Computed values

α-cristobalite SiO2(101) with 4.9 single silanols per nm², band of the Si-O stretch of OH bonded to Si (mixed with the motion of the slab's own bonds; the higher in wavenumber of 2 such; one mode per cell) at the reacting site before the step O-HfI3* + H2O → O-HfI2(OH)* + HI (earlier: HfI4 binds at O-H and loses I as HI), 1.6 nm² cell / rev-vdW-DF2 (remark: not checked against measurements) / infrared intensity (per cell, field normal to the surface) 0.0 km/mol